First-principles data

tetragonal CsSrRu4Ge2As2 (001) [P4/mmm], another cut | DFT (r2SCAN) | specific surface energy: 0.6 J/m2
tetragonal Ba4Zr3TiO12 [I4mm] | DD-RSH-CAM with spin-orbit coupling | calculated band gap E_g: 5.3 eV
orthorhombic SrSiO3 [P212121] | G₀W₀@r2SCAN | calculated QP gap at the G0W0 level: 7.96 eV
tetragonal SrCaZrTiN4 [P4mm] | HSEsol | average volume per atom: 15 A^3/atom